First-principles data

At the r2SCAN ΔSCF on r2SCAN+rVV10 geometries level, a surface Al atom (bonded to F and 3 O, and to O of the adsorbate; 1.5 Å below the adsorbate-free surface's top heavy atom) beside intact adsorbed acetylacetone (enol) on am-Al2O3 with a surface F concentration of 7.2 at./nm² (coverage 0.90 per nm²) (remark: its lab check passed, but had no case like this; one small patch, and a learned potential made the glass; the surface is metastable, as it has a lower form) shows an Al 2p3/2 core-level shift with respect to the substrate line of 0.52 eV, a ΔBE_initial(Al 2p3/2) vs. substrate peak of 0.38 eV and a final-state relaxation term in BE(Al 2p3/2) − BE(substrate Al 2p3/2) of 0.14 eV.